First-principles data

(100) CaCuSn surface [P4/nmm], t_film = 11.1 Å by SOGGA → D(E) averaged from about 0.2 eV below to about 0.2 eV above EF 0.389 states/eV per atom
Ti2ZrMoSe8 [C2/m] by r²SCAN+rVV10 → mean Se–neighbor distance (3 nearest neighbors) 2.592 angstrom
InBi [P4/nmm] by HISS (remark: doubtful: it relaxed to a cell whose proportions differ from the given one's by over 8%) → D(E) averaged from about 0.4 eV below to about 0.4 eV above EF 0.223 states/eV per atom
HfPdIn2 [P4/mmm], Ga substituting for In, 1 in 16 by DFT-r2SCAN → substitution energy -0.05 eV
(11-20) ordered Sn0.25Ge0.75 surface [R-3], t_film = 10.3 Å by DFT-HSE06 → calculated band gap Eg 0.00 eV
(110) Ru3Ir2NiAl2 surface [P4/mmm], t_film = 5.8 Å by DFT-HSE06 → vacuum work function 5.01 eV
Mg2Hg4MnZnTe8 [I-42m] by BEEF-vdW → net spin moment 0.31 μ_B/atom
Hf6MnSn2 [P-62m], Ga atom occupying a Sn lattice site, substitution level 1/6 by DFT-PBEsol → D(E) averaged from about 0.4 eV below to about 0.4 eV above EF 0.879 states/eV per atom